Simulation summary

LaNiF5 in C2/c / r²SCAN+U / mean atoms-in-molecules (AIM) basin volume for La 18.7 Å3 / mean atoms-in-molecules (AIM) basin volume for Ni 9.0 Å3 / mean atoms-in-molecules (AIM) basin volume for F 16.3 Å3
MgVPd2 in P4/mmm / DFT-r2SCAN / mean atoms-in-molecules (AIM) basin volume for Mg 5.6 Å3 / mean atoms-in-molecules (AIM) basin volume for V 11.1 Å3 / mean atoms-in-molecules (AIM) basin volume for Pd 22.0 Å3
gadolinium ruthenium germanide (Gd₃Ru₂Ge₃) in No. 63 / DFT-r2SCAN / mean atoms-in-molecules (AIM) basin volume for Gd 18.5 Å3 / mean atoms-in-molecules (AIM) basin volume for Ru 21.7 Å3 / mean atoms-in-molecules (AIM) basin volume for Ge 21.7 Å3
Bi7O6F9 in Aem2 / DFT-r2SCAN / mean atoms-in-molecules (AIM) basin volume for Bi 18.4 Å3 / mean atoms-in-molecules (AIM) basin volume for O 14.2 Å3 / mean atoms-in-molecules (AIM) basin volume for F 14.6 Å3
Ce2Fe12Co5 in R-3m / DFT-r2SCAN / mean atoms-in-molecules (AIM) basin volume for Ce 19.0 Å3 / mean atoms-in-molecules (AIM) basin volume for Fe 13.1 Å3 / mean atoms-in-molecules (AIM) basin volume for Co 12.7 Å3
molybdenum chromium phosphide (MoCrP) in No. 189 / DFT-r2SCAN / mean atoms-in-molecules (AIM) basin volume for Mo 14.1 Å3 / mean atoms-in-molecules (AIM) basin volume for Cr 9.7 Å3 / mean atoms-in-molecules (AIM) basin volume for P 15.2 Å3
calcium magnesium tantalum nitride (Ca₄MgTa₃N₈) in No. 166 / DFT-r2SCAN / mean atoms-in-molecules (AIM) basin volume for Ca 11.2 Å3 / mean atoms-in-molecules (AIM) basin volume for Mg 4.8 Å3 / mean atoms-in-molecules (AIM) basin volume for Ta 10.3 Å3 / mean atoms-in-molecules (AIM) basin volume for N 14.1 Å3
Ti-V-Ga compound Ti₄V₂Ga₃ in No. 12 / DFT-r2SCAN / mean atoms-in-molecules (AIM) basin volume for Ti 12.8 Å3 / mean atoms-in-molecules (AIM) basin volume for V 14.2 Å3 / mean atoms-in-molecules (AIM) basin volume for Ga 20.0 Å3
cesium lanthanum cerium sulfide (Cs₃La₃CeS₈) in No. 166 / r²SCAN+rVV10 / mean atoms-in-molecules (AIM) basin volume for Cs 38.2 Å3 / mean atoms-in-molecules (AIM) basin volume for La 21.7 Å3 / mean atoms-in-molecules (AIM) basin volume for Ce 18.7 Å3 / mean atoms-in-molecules (AIM) basin volume for S 35.3 Å3
ScMg5Ga6 in Immm / DFT-r2SCAN / mean atoms-in-molecules (AIM) basin volume for Sc 12.3 Å3 / mean atoms-in-molecules (AIM) basin volume for Mg 6.6 Å3 / mean atoms-in-molecules (AIM) basin volume for Ga 29.1 Å3
Ca-Cu compound Ca₇Cu₃ in No. 186 / DFT-r2SCAN / mean atoms-in-molecules (AIM) basin volume for Ca 21.6 Å3 / mean atoms-in-molecules (AIM) basin volume for Cu 50.8 Å3
niobium manganese germanide (NbMnGe) in No. 62 / DFT-r2SCAN / mean atoms-in-molecules (AIM) basin volume for Nb 15.1 Å3 / mean atoms-in-molecules (AIM) basin volume for Mn 12.3 Å3 / mean atoms-in-molecules (AIM) basin volume for Ge 17.7 Å3